Simulation summary

| compound | space group | method | remark | result |
|---|---|---|---|---|
| TaNb3Mo | Cm | r2SCAN meta-GGA | - | C_abs/V of a small sphere in water (400–700 nm) 12 μm²/μm³; C_abs/V of a small sphere in water (700–1350 nm) 4.2 μm²/μm³ |
| Ca3SeS2 | P-3m1 | HSE06 hybrid DFT | - | computed bandgap energy 3.11 eV |
| Te3Se | Cmmm | r2SCAN+rVV10 | - | interband part of Im ε(ω) at a photon energy of 0.5 eV 99; interband part of Im ε(ω) at a photon energy of 0.75 eV 34; interband part of Im ε(ω) at a photon energy of 1 eV 15; interband part of Im ε(ω) at a photon energy of 1.25 eV 8.2; interband part of Im ε(ω) at a photon energy of 1.5 eV 5.0; interband part of Im ε(ω) at a photon energy of 2 eV 2.5 |
| PdRuO4 | P21/c | HSE06 hybrid DFT | - | computed minimum direct band gap 0.73 eV |
| CaMgNbO4F | C2/c | r2SCAN meta-GGA | - | E_f -3.24 eV/atom |
| CsRb2AuO | P4/mmm | r2SCAN+rVV10 | - | interband part of Im ε(ω) at a photon energy of 3 eV 0.85; interband part of Im ε(ω) at a photon energy of 5 eV 5.2 |
| Cs2Rb2ZnBi2 | R-3m | r2SCAN+rVV10 | - | mean net atomic charge of Cs from Bader analysis 0.68 e; mean net atomic charge of Rb from Bader analysis 0.73 e; mean net atomic charge of Zn from Bader analysis -0.16 e; mean net atomic charge of Bi from Bader analysis -1.33 e |
| ZrV2Al4 | I4/mmm | r2SCAN meta-GGA | - | real relative permittivity (n² − k²) at 633 nm 8.0; imaginary relative permittivity (2nk) at 633 nm 23 |
| BaSr2Al9 | R-3m | r2SCAN meta-GGA | - | mean net atomic charge of Ba from Bader analysis 1.06 e; mean net atomic charge of Sr from Bader analysis 1.22 e; mean net atomic charge of Al from Bader analysis -0.39 e |
| Cs6Cr2O7 | P21/c | r2SCAN+U shifted to the HSE06 gap | - | b-axis refractive index at 589 nm 1.83; index of refraction at 589 nm almost perpendicular to the ab-plane 1.84; index of refraction at 4° to the a-axis for a wavelength of 589 nm 1.86 |
| La2FePtO6 | P-1 | r2SCAN+U | - | average volume of lanthanum atoms by Bader partitioning 17.9 Å^3; average volume of iron atoms by Bader partitioning 8.6 Å^3; average volume of platinum atoms by Bader partitioning 12.2 Å^3; average volume of oxygen atoms by Bader partitioning 11.8 Å^3 |
| LaS | P63/mmc | r2SCAN+rVV10 | - | real relative permittivity (n² − k²) at 633 nm -3.5; imaginary relative permittivity (2nk) at 633 nm 8.8 |
| PrSiP3 | Pna21 | r2SCAN meta-GGA | - | density of states effective mass for electrons 1.2 mₑ; 300 K effective density of conduction-band states NC 3.1e+19 cm^-3; energy distance from the lowest conduction band to the next 0.00 eV; valence-band hole effective mass 0.62 mₑ; density-of-states mass md* for holes 1.3 mₑ; valence-band effective DOS at 300 K 3.9e+19 cm^-3 |
| Hf3IrAl3Ge2 | P-62m | r2SCAN meta-GGA | metallic, and in good metals electrons carry most of the heat | Pugh ratio (K/G) 2.49; longitudinal sound velocity 4.56 km/s; transverse sound velocity 2.33 km/s; mean sound speed 2.61 km/s; Debye temp. 302 K; κL,min 0.78 W/mK |
| Rb2TiP2 | Ibam | r2SCAN+rVV10 shifted to the HSE06 gap | - | long-wavelength refractive index 2.67; ε∞ 7.13; refractive index at 589 nm 2.46; long-wavelength birefringence 1.053; birefringence Δn at 589 nm 1.103; direct absorption onset at α = 1 μm⁻¹ 1.14 eV |
| Hf3Zr2In | Cmmm | r2SCAN meta-GGA | - | ħω_p 3.20 eV; √⟨v_F²⟩ 2.87 ×10⁵ m/s; interconnect figure of merit ρλ 14.6 ×10⁻¹⁶ Ω m²; minimum plasma frequency 2.91 eV; max. plasma freq. 3.34 eV; ρλ along the most favorable axis 12.5 ×10⁻¹⁶ Ω m² |